rVV10 predicts that Ge2Y2Te5 (P-3m1) has a direction-averaged hole mass mh (harmonic mean) of 1.235 m₀.